First-principles data

r2SCAN run on BaCoRhGe2 (space group I-4m2) finished: shear elastic modulus = 41.1 GPa, modulus of elasticity = 102 GPa, lateral contraction ratio ν = 0.24, mass density = 7.17 g/cm^3, bulk modulus B = 62.2 GPa, universal anisotropy factor AU = 0.89
r²SCAN+U+rVV10 run on NiMn2O6 (space group C2/m, #12) finished: shear elastic modulus = 52.1 GPa, modulus of elasticity = 128 GPa, lateral contraction ratio ν = 0.23, mass density = 4.79 g/cm^3, bulk modulus B = 44.6 GPa, universal anisotropy factor AU = 13
r2SCAN run on La(CN2)Cl (space group P21/m, #11) finished: shear elastic modulus = 38.5 GPa, modulus of elasticity = 100 GPa, lateral contraction ratio ν = 0.30, mass density = 4.43 g/cm^3, bulk modulus B = 79.4 GPa, universal anisotropy factor AU = 0.78
r2SCAN run on Ta6NbPt (space group Amm2, #38) finished: shear elastic modulus = 56.7 GPa, modulus of elasticity = 156 GPa, lateral contraction ratio ν = 0.38, mass density = 16.3 g/cm^3, bulk modulus B = 212 GPa, universal anisotropy factor AU = 0.08
r²SCAN+rVV10 run on Ba3AlSb3 (space group Cmce, #64) finished: shear elastic modulus = 17.6 GPa, modulus of elasticity = 45.2 GPa, lateral contraction ratio ν = 0.28, mass density = 4.96 g/cm^3, bulk modulus B = 34.5 GPa, universal anisotropy factor AU = 0.56 [experiment: density 4.998 g/cm³ (orthorhombic, X-ray density)]
r2SCAN run on KSr(BH4)3 (space group Pna21, #33) finished: shear elastic modulus = 8.0 GPa, modulus of elasticity = 20.3 GPa, lateral contraction ratio ν = 0.26, mass density = 1.54 g/cm^3, bulk modulus B = 14.3 GPa, universal anisotropy factor AU = 0.20
r2SCAN run on Fe2NiPt3 (space group Cmmm, #65) finished: shear elastic modulus = 85.4 GPa, modulus of elasticity = 227 GPa, lateral contraction ratio ν = 0.33, mass density = 15.3 g/cm^3, bulk modulus B = 222 GPa, universal anisotropy factor AU = 0.70
r²SCAN+rVV10 run on BaCaSb4 (space group Pm, #6) finished: shear elastic modulus = 19.8 GPa, modulus of elasticity = 50.2 GPa, lateral contraction ratio ν = 0.27, mass density = 5.72 g/cm^3, bulk modulus B = 34.9 GPa, universal anisotropy factor AU = 0.91
r2SCAN run on BaMg2InGa (space group I4mm, #107) finished: shear elastic modulus = 28.4 GPa, modulus of elasticity = 68.4 GPa, lateral contraction ratio ν = 0.21, mass density = 4.42 g/cm^3, bulk modulus B = 38.8 GPa, universal anisotropy factor AU = 0.22
r2SCAN run on Pd3AuGa4 (space group R3) finished: shear elastic modulus = 55.1 GPa, modulus of elasticity = 146 GPa, lateral contraction ratio ν = 0.32, mass density = 10.8 g/cm^3, bulk modulus B = 138 GPa, universal anisotropy factor AU = 0.06
r2SCAN run on Ca6CoN5 (space group P63/mcm) finished: shear elastic modulus = 39.6 GPa, modulus of elasticity = 102 GPa, lateral contraction ratio ν = 0.29, mass density = 3.02 g/cm^3, bulk modulus B = 82.8 GPa, universal anisotropy factor AU = 0.88
r2SCAN run on PtAg2Zn5 (space group I4/mmm, #139) finished: shear elastic modulus = 34.8 GPa, modulus of elasticity = 95.5 GPa, lateral contraction ratio ν = 0.37, mass density = 10.4 g/cm^3, bulk modulus B = 124 GPa, universal anisotropy factor AU = 3.7
r2SCAN run on Y2ZnAl3 (space group Fmmm) finished: shear elastic modulus = 61.7 GPa, modulus of elasticity = 146 GPa, lateral contraction ratio ν = 0.18, mass density = 4.30 g/cm^3, bulk modulus B = 73.5 GPa, universal anisotropy factor AU = 0.68
r2SCAN run on Cu8As (space group I4/mmm, #139) finished: shear elastic modulus = 45.4 GPa, modulus of elasticity = 124 GPa, lateral contraction ratio ν = 0.36, mass density = 8.98 g/cm^3, bulk modulus B = 150 GPa, universal anisotropy factor AU = 1.4
r2SCAN run on Sc2Ru3Al (space group Cmmm, #65) finished: shear elastic modulus = 68.0 GPa, modulus of elasticity = 180 GPa, lateral contraction ratio ν = 0.32, mass density = 7.61 g/cm^3, bulk modulus B = 169 GPa, universal anisotropy factor AU = 0.06
r2SCAN run on ZrNiCu (space group Cmcm) finished: shear elastic modulus = 58.5 GPa, modulus of elasticity = 156 GPa, lateral contraction ratio ν = 0.33, mass density = 8.02 g/cm^3, bulk modulus B = 157 GPa, universal anisotropy factor AU = 0.34